Simulation summary

## La2Pd8As [Amm2]
r²SCAN results
remark: metallic, and in good metals electrons carry most of the heat
bulk over shear modulus: 3.35
longitudinal sound speed: 4.27 km/s
transverse sound speed: 1.97 km/s
mean sound speed: 2.22 km/s
Debye temperature: 248 K
minimum lattice thermal conductivity: 0.64 W/(m K)